Simulation summary

We ran hybrid DFT (HSE06) on monoclinic Mg₂SbN₃ in Cc and found that its V/N is 13.4 Å³ per atom.